Calculated properties

Q: What does DFT-r2SCAN give for tetragonal InW2N5 (indium tungsten nitride) (space group No. 136)?
A: The mass density is 7.80 g/cm^3, the decomposition energy ΔE_d (compound minus competing phases) is 381 meV/atom and the crystal binding energy relative to isolated atoms is 5.28 eV per atom.